Simulation summary

Formula  System  Functional  Remark  Closest nonbonded contact between adsorbate Cl and surface Au [Å]  Largest-magnitude change in Ti-Cl bond length on adsorption (signed) [Å]
TiCl4 on clean Au(111)  0.86 intact molecules per nm²  r2SCAN+rVV10  the real surface's reconstruction is left out  3.13  0.013